Computed values

crystal & case & method & remark & change in the ferromagnetic slab's spin moment on coating [μB per molecule] \\
\hline
bare Ni(111) & ordered monolayer of the sulfonic acid C6H6O3S (R-SO3H → RSO3* + ½ H2, R = phenyl), 3.21 molecules per nm², 1 per cell & BEEF-vdW on rev-vdW-DF2 geometries & not checked against measurements; uncertain by about 0.2 μB & 0.2 \\